DFT results

When monoclinic Pd8Ga2Bi (C2/m) is calculated with SevenNet-0 (machine-learned potential), the bulk modulus is 120 GPa.

We ran GGA-PBEsol on tetragonal Zr2MoSi2 (P4/mbm) and found that its bulk modulus is 176 GPa.